At the DFT (r2SCAN) level, an O atom (bonded to 3 In and 1 Ga; 3.42 Å from the defect) at an O vacancy holding one H (charge +1; as H on metal; the missing O was bonded to 2 In, 1 Ga and 1 Zn; nearest metals In at 2.1 Å, Zn at 2.2 Å, Ga at 2.2 Å, In at 2.8 Å and Ga at 3.3 Å) in amorphous phase of InGaZnO₄ (3 K/ps quench) (remark: not checked against measurements; a learned potential made the glass; includes a lasting rearrangement of the glass; without the cell's charged background, about 0.2 eV higher per unit of positive charge; with the core hole its sign may differ) shows an initial-state O 1s binding-energy shift (relative to its element's mean in the defect-free film) of -0.05 eV and an initial-state O 1s binding-energy shift (relative to the same atom without the defect) of -0.10 eV.
According to DFT (r2SCAN), an O atom (bonded to 2 In and 1 Zn; to 3 In and 1 Zn without the defect; 3.89 Å from the defect) at interstitial H (charge +1; as a hydroxyl; nearest metals In at 2.6 Å, In at 2.7 Å, In at 2.8 Å, Ga at 2.8 Å and In at 2.9 Å) in amorphous oxide with a metal composition of In:Ga:Zn = 3:1:2 (remark: not checked against measurements; a learned potential made the glass; without the cell's charged background, about 0.2 eV higher per unit of positive charge; with the core hole its sign may differ) has an initial-state O 1s binding-energy shift (relative to its element's mean in the defect-free film) of -0.87 eV and an initial-state O 1s binding-energy shift (relative to the same atom without the defect) of -0.78 eV.
According to DFT (r2SCAN), an O atom (bonded to 1 In, 1 Ga and 2 Zn; 3.40 Å from the defect) at an O vacancy (charge +2; the missing O was bonded to 3 In and 1 Ga; nearest metals In at 2.3 Å, In at 2.3 Å, Ga at 2.5 Å, In at 2.6 Å and In at 3.4 Å) in amorphous oxide with a metal composition of In:Ga:Zn = 5:1:3 (remark: not checked against measurements; a learned potential made the glass; without the cell's charged background, about 0.2 eV higher per unit of positive charge; with the core hole its sign may differ) has an initial-state O 1s binding-energy shift (relative to its element's mean in the defect-free film) of 0.31 eV and an initial-state O 1s binding-energy shift (relative to the same atom without the defect) of -0.08 eV.
At the DFT (r2SCAN) level, an O atom (bonded to 2 In and 2 Zn; 3.37 Å from the defect) at an O vacancy (charge 0; the missing O was bonded to 1 In and 3 Zn; nearest metals In at 1.5 Å, Zn at 1.8 Å, Zn at 1.9 Å, Zn at 2.6 Å and Zn at 3.0 Å) in amorphous oxide with a metal composition of In:Ga:Zn = 5:1:6 (remark: not checked against measurements; a learned potential made the glass; with the core hole its sign may differ) shows an initial-state O 1s binding-energy shift (relative to its element's mean in the defect-free film) of -0.04 eV and an initial-state O 1s binding-energy shift (relative to the same atom without the defect) of 0.09 eV.
According to DFT (r2SCAN), an O atom (bonded to 2 In and 2 Zn; 2.64 Å from the defect) at interstitial H (charge +1; as a hydroxyl; nearest metals Zn at 2.5 Å, In at 2.6 Å, Ga at 2.7 Å, In at 2.8 Å and Zn at 2.9 Å) in amorphous In-Ga-Zn oxide (In:Ga:Zn = 1:1:4) (remark: not checked against measurements; a learned potential made the glass; without the cell's charged background, about 0.2 eV higher per unit of positive charge; with the core hole its sign may differ) has an initial-state O 1s binding-energy shift (relative to its element's mean in the defect-free film) of 0.19 eV and an initial-state O 1s binding-energy shift (relative to the same atom without the defect) of 0.07 eV.
According to DFT (r2SCAN), an O atom (bonded to 2 Ga and 1 Zn; to 1 In, 2 Ga and 1 Zn without the defect; 1.92 Å from the defect) at an O vacancy (charge 0; the missing O was bonded to 1 In and 3 Ga; nearest metals In at 1.8 Å, Ga at 2.0 Å, Ga at 2.3 Å, Ga at 2.3 Å and Zn at 3.5 Å) in amorphous oxide with a metal composition of In:Ga:Zn = 2:3:1 (remark: not checked against measurements; a learned potential made the glass; with the core hole its sign may differ) has an initial-state O 1s binding-energy shift (relative to its element's mean in the defect-free film) of 0.57 eV and an initial-state O 1s binding-energy shift (relative to the same atom without the defect) of 0.48 eV.
At the DFT (r2SCAN) level, an O atom (bonded to 2 Ga and 1 Zn; 3.11 Å from the defect) at interstitial H (charge -1; as H on metal; nearest metals Ga at 1.6 Å, Zn at 2.4 Å, Ga at 3.0 Å, Ga at 3.2 Å and Zn at 3.3 Å) in amorphous gallium-zinc oxide (1:1 Ga:Zn) (remark: not checked against measurements; a learned potential made the glass; usually not the lowest form at this charge; without the cell's charged background, about 0.2 eV higher per unit of positive charge; with the core hole its sign may differ) shows an initial-state O 1s binding-energy shift (relative to its element's mean in the defect-free film) of -0.35 eV and an initial-state O 1s binding-energy shift (relative to the same atom without the defect) of 0.03 eV.
According to DFT (r2SCAN), an O atom (bonded to 2 In and 1 Zn; 3.66 Å from the defect) at interstitial H (charge -1; as H on metal; nearest metals Zn at 1.6 Å, In at 2.2 Å, Ga at 2.2 Å, Ga at 3.3 Å and Zn at 3.6 Å) in amorphous oxide with a metal composition of In:Ga:Zn = 1:2:1 (remark: not checked against measurements; a learned potential made the glass; usually not the lowest form at this charge; includes a lasting rearrangement of the glass; without the cell's charged background, about 0.2 eV higher per unit of positive charge; with the core hole its sign may differ) has an initial-state O 1s binding-energy shift (relative to its element's mean in the defect-free film) of -0.35 eV and an initial-state O 1s binding-energy shift (relative to the same atom without the defect) of 0.04 eV.